Computed values

Crystal & Space group & System & Method & Remark & Result \\
\hline
MgZn7O8 & Amm2 & Ga substituting for Zn (site 3 of 4), 1 in 14 & revPBE & doubtful: it includes the strain energy of another functional's geometry & substitution energy 0.04 eV \\
In2AlAs3 & P3m1 & Sn substituting for Al, 1 in 4 & GGA-PBE & - & lattice constant a 4.319 Å; lattice constant c 10.50 Å; mean distance from the doped site to its 4 nearest neighbours 2.744 Å; change in volume per atom 2.961 % \\
cubic BSb & - & zinc at the boron position, site fraction 1/27 & GGA-PBEsol & - & lattice constant a 5.262 Å; mean distance from the doped site to its 4 nearest neighbours 2.442 Å; change in volume per atom 1.665 % \\
rutile SnO2 & P42/mnm & In substituting for Sn, 1 in 8 & r²SCAN & doubtful: it includes the strain energy of another functional's geometry & substitution energy 2.61 eV \\
Nb$_{2}$CN(110) & P4/mmm, #123 & film 4.4 angstroms in thickness & GGA-PBEsol & - & surface energy 1.59 J/m2 \\
ordered Ge$_{0.5}$Si$_{0.5}$O$_{2}$ & Cmmm, #65 & In substituting for Ge (InGe), 1-in-4 replacement & LDA & doubtful: it includes the strain energy of another functional's geometry & substitution energy 3.46 eV \\
TiS(11$\bar{2}$0) & P$\bar{6}$m2, #187 & film 8.1 angstroms in thickness & GGA-PBEsol & - & surface energy 1.97 J/m2 \\
WC-type TaN(11$\bar{2}$0) & - & film 4.4 angstroms in thickness & r²SCAN & doubtful: it includes the strain energy of another functional's geometry & surface energy 3.52 J/m2 \\
ordered W$_{0.5}$Mo$_{0.5}$Te$_{2}$ & - & As substituting for Te (AsTe) (site 4 of 4) in a sheet, doped with 12.5% arsenic & WC & - & density of states within about 0.4 eV of the Fermi level 0.346 states/eV per atom \\
Au$_{2}$In$_{3}$Sn & R3m, #160 & neutral antisite Au on the In sublattice (AuIn) (site 1 of 3), 24-atom host supercell, chemical potentials taken from the elemental phases & GGA-PBEsol & - & formation energy 0.42 eV \\
MnFePBr & Pmm2 & - & rVV10 & - & density of states within about 0.2 eV of the Fermi level 0.649 states/eV per atom; mean Fermi velocity 2.774 10⁵ m/s; spin polarisation near the Fermi level 43.71 %; shear modulus (Hill average) 21.82 GPa; Young's modulus (Hill average) 55.92 GPa; largest spin moment on one atom 2.356 μB \\
GaAl2SbAs2 & P3m1 & (11-20) surface, 4.2 Å film & PET-MAD-S 1.6 (machine-learned potential) & - & surface energy 0.55 J/m2 \\
Pd(111) & Fm$\bar{3}$m, #225 & film 13.7 angstroms in thickness & optB88-vdW & - & density of states within about 0.2 eV of the Fermi level 2.297 states/eV per atom \\
NbSiAs(100) & P4/nmm, #129 & film 6.9 angstroms in thickness & GGA-PBEsol & - & mean distance to the nearest neighbour 2.558 Å; distance between the film's outermost nuclei 5.210 Å; shortest distance between two atoms 2.436 Å \\
ordered Hf$_{0.75}$Zr$_{0.25}$N & Pmmm, #47 & C substituting for N (CN) (site 1 of 3), doped with 6.25% carbon & r²SCAN & - & density of states within about 0.4 eV of the Fermi level 0.283 states/eV per atom \\
CuAl$_{3}$(010) & C2/m, #12 & film 8.4 angstroms in thickness & r²SCAN & - & work function 4.13 eV \\